Simulation summary

Formula  Case  Method  Remark  Result
La-substituted Pbca ZrO2 (antipolar orthorhombic), La/(all cations) = 6.25%, compensating O vacancy site fraction = 1.56%  polar-phase (001) in-plane lattice, ε_∥ = +3%, this phase in its lowest-energy epitaxial orientation, single quasirandom Zr30La2O63 supercell  r2SCAN+rVV10  not checked against measurements  shortest edge of the pseudocubic cell 4.940 Å; middle edge of the pseudocubic cell 5.239 Å; longest edge of the pseudocubic cell 5.459 Å
In2O3 with an amorphous structure  O atom (bonded to 3 In; 2.04 Å from the defect) at an O vacancy (charge +2; the missing O was bonded to 3 In; nearest metals In at 2.2 Å, In at 2.3 Å, In at 2.4 Å, In at 3.1 Å and In at 3.2 Å)  r²SCAN  not checked against measurements; a learned potential made the glass; without the cell's charged background, about 0.2 eV higher per unit of positive charge; with the core hole its sign may differ  initial-state O 1s binding-energy shift (relative to its element's mean in the defect-free film) 0.23 eV; initial-state O 1s binding-energy shift (relative to the same atom without the defect) 0.28 eV